crystal	space group	case	method	remark	ΔE_sub [eV]
hexagonal TiW₂NbSe₈	P6̄m2, No. 187	Mo substitutional on W (Mo_W), 1 in 8	r²SCAN	doubtful: it includes the strain energy of another functional's geometry	-0.5
CoSn2	I4/mcm	As substituting for Co, 1 in 8	PBEsol	-	1.8